DFT results

Within ωB97X-D3(BJ), gaseous Hf(EtCp)(NMe2)2 (name: bis(dimethylamido)(ethylcyclopentadienyl)hafnium) is found to have a Hirshfeld spin population per dimethylamido ligand (lowest value) of 0.02 and a maximum Hirshfeld spin population on a single dimethylamido ligand of 0.03.
A surface Hf atom (bonded to 6 O, and to O of the adsorbate; 3.2 Å below the adsorbate-free surface's top heavy atom) beside intact adsorbed acetic acid on a-HfO$_{2}$ with OH coverage of 6.7 nm⁻² (coverage 0.84 per nm²) was studied in r2SCAN ΔSCF on r2SCAN+rVV10 geometries (remark: its lab check passed, but had no case like this; one small patch, and a learned potential made the glass; its calibration, in a metal, may not carry over; less sure for a transition metal in a compound), where its Hf 4f7/2 core-electron binding energy (CEBE) from the adsorbate-free substrate's vacuum level on a scale anchored to one measured line equals 20.91 eV.
Cu$_{i}$ diffusion in hexagonal molybdenum monocarbide in P$\bar{6}$m2 was studied in PBEsol on r2SCAN geometries (remark: not checked against measurements), where its migration barrier within the (001) plane equals 2.57 eV, its upper bound on the barrier to 3D long-range migration, E$_{m}$ equals 5.10 eV and its E$_{sol}$ of Cu at the highest saddle point (μ_Cu = E$_{bulk}$) equals 8.39 eV.
Within DFT (r2SCAN), an O atom (bonded to 3 In; 3.34 Å from the defect) at an O vacancy holding one H (charge +1; as H on metal; the missing O was bonded to 2 In, 1 Ga and 1 Zn; nearest metals Ga at 2.0 Å, In at 2.0 Å, In at 2.5 Å, Zn at 2.8 Å and Zn at 3.5 Å) in low-density a-InGaZnO$_{4}$ (ρ = 4.75 g/cm³) (remark: such values missed their lab check; a learned potential made the glass) is found to have a nuclear quadrupole coupling constant C_Q of ¹⁷O of 5.82 MHz and a quadrupolar asymmetry of 0.65.
Within r2SCAN+rVV10, the reaction Si-H + H2O → Si-OH + H2 of one molecule with one Si-H bond in hydrogenated amorphous silicon carbonitride (SiCN:H) with 39% H (modelled as Si36N22C28H54) (mean over 3 typical bonds) (remark: barely checked against measurements; the glass is a bond-switching model; probably about 0.2 eV too low, to judge by coupled cluster on molecules) is found to have an E$_{TS}$ (vs. free gas + empty glass) of 1.44 eV and an E$_{TS}$ − E(lowest state of the molecule beside the bond) of 1.94 eV.
the gas-phase reaction Ga(acac)3 + H2O → Ga(OH)(acac)2 + Hacac (acac: acetylacetonato) was studied in ωB97M-V//PBE0-D3(BJ) (remark: not checked against measurements), where its ΔH$_{rxn}$ at 298 K equals 63.6 kJ mol⁻¹, its Gibbs free energy of reaction at 298 K and 1 bar equals 44 kJ mol⁻¹, its Gibbs free energy of reaction at 500 K and 1 bar equals 30 kJ mol⁻¹ and its Gibbs free energy of reaction at 700 K and 1 bar equals 15 kJ mol⁻¹.
the gas-phase dissociative ionization e⁻ + TeMeBr → TeBr⁺ + CH3 + 2 e⁻ was studied in r2SCAN-D4//ωB97X-D3(BJ) (remark: not checked against measurements), where its 0 K thermochemical threshold energy equals 10.59 eV.
Within harmonic transition-state theory on rev-vdW-DF2, the dissociation of adsorbed NHN into adsorbed NH and adsorbed N on the N-terminated (10$\bar{1}$1) surface of ε-TaN (remark: this method missed its lab check on barriers) is found to have a log10(k$_{f}$/s⁻¹) at 200 °C of 5.3, a log10(k$_{f}$/s⁻¹) at 300 °C of 6.7, a log10(k$_{f}$/s⁻¹) at 400 °C of 7.7 and a log10 of the site-normalized backward rate constant in s⁻¹ at unit coverages, 300 °C of -8.4.
The band of the symmetric N-H stretch of NH2 bonded to Si (4 modes per cell) at the reacting site after the step N-H* + HfCl4 → N-HfCl3* + HCl on α-cristobalite SiO$_{2}$(101) slab bearing 4.9 NH$_{2}$ per square nanometer of surface (1.6 nm² cell) was studied in HSE06-D3(BJ) (remark: such values missed their lab check in r2SCAN+rVV10; one of several forms of this termination; the product may have lower forms), where its harmonic vibrational frequency (intensity-weighted average) equals 3520 cm^-1.
Within binary-encounter-Bethe (BEB) theory on Hartree-Fock orbitals with an ωB97M-V threshold, gaseous AuCl(C2H4) (name: chloro(ethylene)gold) (remark: not checked against measurements; Hartree-Fock's electronic state may differ from DFT's) is found to have a k$_{ion}$ (Maxwellian electrons, k$_{BT}$ = 2 eV) of 4.2e-16 m³/s, a k$_{ion}$ (Maxwellian electrons, k$_{BT}$ = 3 eV) of 3.2e-15 m³/s, a k$_{ion}$ (Maxwellian electrons, k$_{BT}$ = 5 eV) of 2e-14 m³/s and a k$_{ion}$ (Maxwellian electrons, k$_{BT}$ = 10 eV) of 1e-13 m³/s.
a neutral Ba atom interacting with a neutral Os atom in vacuum (lowest electronic state found, spin-unrestricted) was studied in scalar-relativistic r2SCAN, where its N$_{α}$ − N$_{β}$ at R = 0.4 Å equals 2, its N$_{α}$ − N$_{β}$ at R = 0.45 Å equals 2, its N$_{α}$ − N$_{β}$ at R = 0.5 Å equals 2, its N$_{α}$ − N$_{β}$ at R = 0.6 Å equals 2, its N$_{α}$ − N$_{β}$ at R = 0.7 Å equals 2 and its N$_{α}$ − N$_{β}$ at R = 0.9 Å equals 2.
Mo(C$_{6}$H$_{6}$)$_{2}$ adsorbed on Mo(110) with an O precoverage of 11.4 nm⁻² (1.75 nm² cell) was studied in rev-vdW-DF2 (remark: includes a transfer of charge that depends on the cell, and is probably overstated; the layer has a lower arrangement that the search missed), where its d(Mo–C) in the adsorbate equals 2.28 angstrom and its longest intra-adsorbate C-C bond length equals 1.43 angstrom.
As$_{O}$ in cubic yttrium sesquioxide in Ia$\bar{3}$ (in the growth that favours it most, with chemical potentials relative to the elements of 0 eV for As and -4.04 eV for O) was studied in r2SCAN with HSE06 band edges (remark: an unsure finite-size correction; not checked against measurements), where its E$_{form}$ at the VBM (q = +5) equals -7.24 eV, its E$_{form}$ at the VBM (q = +4) equals -5.02 eV and its E$_{form}$ at the VBM (q = +3) equals -3.60 eV.
the formation of AlI* and acac* from Al(acac)I* on the Al/Ir-terminated (110) face of IrAl (acac: acetylacetonate) was studied in harmonic transition-state theory on rev-vdW-DF2 (remark: this method missed its lab check on barriers; DFT didn't follow the whole path), where its log10(k$_{f}$/s⁻¹) at 200 °C equals -1.6, its log10(k$_{f}$/s⁻¹) at 300 °C equals 1.0, its log10(k$_{f}$/s⁻¹) at 400 °C equals 2.8 and its log10 of the site-normalized backward rate constant in s⁻¹ at unit coverages, 300 °C equals 8.5.
An O atom (bonded to 2 Ga and 1 Zn at 1.81 to 1.99 Å) in amorphous gallium-zinc oxide (5:1 Ga:Zn) (defect-free, quenched sample 2) was studied in DFT (r2SCAN) (remark: such values missed their lab check; a learned potential made the glass), where its nuclear quadrupole coupling constant C_Q of ¹⁷O equals 5.61 MHz and its quadrupolar asymmetry equals 0.48.
The O atom (of those within 4 Å) whose 1s level changes most at an O vacancy (charge +2) in amorphous indium gallium zinc oxide with an atomic ratio of In:Ga:Zn = 1:1:4 was studied in r2SCAN with a full core hole (remark: such values missed their lab check; a learned potential made the glass; some sites include a lasting rearrangement of the glass), where its chemical shift of the O K-edge NEXAFS onset from the same atom's defect-free value, mean across 16 sites equals -0.19 eV, its shift in the O K-edge onset energy relative to the same atom in the defect-free structure, lowest value among 16 sites equals -0.99 eV, its O K-edge absorption onset shift relative to the same atom without the defect, maximum over 16 sites equals 0.48 eV, its 1σ width of the distribution of O K-edge absorption onset shifts over 16 sites equals 0.44 eV, its shift of the onset of the O K-edge absorption (relative to the same atom without the defect, mean over the 4 sites where it's bonded to 1 In, 1 Ga and 1 Zn) equals -0.32 eV and its shift of the onset of the O K-edge absorption (relative to the same atom without the defect, mean over the 3 sites where it's bonded to 4 Zn) equals -0.08 eV.